Compound; Symmetry; System; Method; Result; observed
Co₃RhN; Pm-3m; double counting: fixed, kelvin: 600; PBEsol+DMFT at 600 K with a fixed double counting; "spectral weight on magnetic ions normalised to the total at the poorer edge of the DMFT energy gap, assigned 0 if there is no gap or a broad band sets it 0.0 %; DMFT lasting moment m averaged over the Co sites 0.8 μB"; -
PrFe₂SiC; Cmcm; -; PBE; E_f -0.39 eV/atom; -
K₂Cu₂GeS₄; C222; -; r²SCAN+rVV10; "calculated density 3.42 g/cc; cohesion energy 3.69 eV/atom"; -
CdNiTc₂O₆; R3; -; r²SCAN+U; E_f -1.53 eV/atom; -
Rh₃Zn; Pm-3m; -; PBE; magnetization M 0.00 Bohr magnetons per atom; -
AgHS; P2₁3; -; HSE06; theoretical E_g (direct) 3.03 eV; -
Cu₂WO₄; I4₁/a; -; r2SCAN; magnetization M 0.00 Bohr magnetons per atom; -
CdTe; P4/nmm; -; r²SCAN+rVV10; "calculated density 6.41 g/cc; formation energy with respect to competing phases 112 meV/atom; cohesion energy 2.32 eV/atom"; "CdTe (F-43m): cohesive energy 96 kcal/mol (four-coordinate structure); CdTe (cubic, F-43m): density 5.86 g/cm³"
ScRu₂Ga; Fm-3m; -; PBE; "calculated density 8.69 g/cc; formation energy with respect to competing phases 14 meV/atom; cohesion energy 5.47 eV/atom; D(E_F) 1.25 per eV per atom"; -
LiH2PO4; Fdd2; -; r2SCAN; magnetization M 0.00 Bohr magnetons per atom; -
NiMn₂Fe₂Se₅; C2; -; r2SCAN; "largest local moment 4.14 μB; magnetization 0.00 T; modulus of the electron spin polarization P(E_F) 100 %; energy gain of the FM state over the most stable alternative spin configuration -97 meV per magnetic atom"; -
Na₂GeTeO₆; P-31c; -; r2SCAN; bulk modulus B_0 94 GPa; -